First-principles data

ZnTlGaO4 (R3m), N substituting for O (next to 1 Ga), 1 in 16 | PBE+D4 (remark: doubtful: it includes the strain energy of another functional's geometry) | substitution energy: 4.4 eV
AlZn (P-6m2), In substituting for Al, 1 in 18 | GGA-PBEsol | substitution energy: 0.6 eV